DFT results

| Crystal | Space group | Method | Calculated Eg [eV] |
|---|---|---|---|
| Bi2PdRhSr | P21/m, No. 11 | r2SCAN+rVV10 | 0.0 |
| RuCu2Ac3O9 | C2/m, No. 12 | DFT-HSE06 | 0.5 |
| V5Ge | Cmmm, No. 65 | DFT-r2SCAN | 0.0 |
| YCa3Te4 | Cmmm, No. 65 | r2SCAN+rVV10 | 0.0 |
| AuRhMg | Cmcm, No. 63 | DFT-HSE06 | 0.0 |
| PuCuAg2Cl8 | P-1, No. 2 | r2SCAN+rVV10 | 0.4 |
| Na4LiOsO6 | C2/m | DFT-r2SCAN | 0.4 |
| InPtPdLa | P63mc, No. 186 | DFT-r2SCAN | 0.0 |